At the rVV10 level, a two-dimensional crystal of Pt2Se3Te (Pm) (layer count 1) (remark: doubtful) shows a conduction band minimum below the vacuum level of 4.3 eV.

According to r²SCAN, the Sb_{Cr} defect in L12 CrPt3 (1 out of 8) has an a of 3.916 angstrom, a mean distance between the dopant and its 12 nearest neighbours of 2.815 angstrom and a volumetric strain based on volume per atom of 1.730 %.

At the MS2 level, the P_{S} defect (next to 1 Pt and 2 Sn) in PtS6Sn2 (C2/m) (1 out of 18) shows a theoretical max. energy gap near E_F of 1.039 eV and a theoretical gap between the highest occupied and lowest unoccupied levels of 0.000 eV.

According to HSE, Au3Pt (Pmm2) has a mean density of states in a window of roughly ±0.4 eV centred on E_F of 0.316 states/eV per atom.

According to HISS+SOC, As2In7P2Sb3 (I-4m2) has a theoretical max. energy gap near E_F of 0.464 eV and a theoretical gap between the highest occupied and lowest unoccupied levels of 0.464 eV.

At the r²SCAN level, a (101) slab of CCo4Fe2Ge2 (I4/mmm) (thickness t = 16.5 Å) shows a mean density of states in a window of roughly ±0.2 eV centred on E_F of 0.851 states/eV per atom, a spin polarization near E_F of -42.05 % and a max. atomic spin moment m_s of 2.555 μB.

At the GGA-PBEsol level, a neutral Mo vacancy in Mg2MoPd9 (P4/mmm) (48-atom cell, from the pure elements) shows a formation energy E_f of 1.7 eV.

At the HSE level, the Bi_{Sb} defect in CuHf5Sb3 (P6_3/mcm) (1 out of 12) shows a substitution energy of 1.0 eV.

According to HSE, Ge substituting for Sb in Zn2Si2As3Sb (C2) (1 in 4) has a theoretical max. energy gap near E_F of 1.250 eV and a theoretical gap between the highest occupied and lowest unoccupied levels of 0.000 eV.

At the HSE level, a (0001) slab of MoNi3Pt3 (P6_3/m) (thickness t = 8.6 Å) shows a theoretical band-gap energy of 0.0 eV.

According to r²SCAN+D3(BJ), a (110) slab of Ba3Ga4Si2 (C2/m) (thickness t = 16.2 Å) (remark: doubtful: it includes the strain energy of another functional's geometry) has a surface energy σ of 1.0 J/m2.

At the HISS level, the Pd_{Pt} defect in HfMgPt2Sr (I-4m2) (1 out of 10) shows a mean density of states in a window of roughly ±0.4 eV centred on E_F of 0.470 states/eV per atom.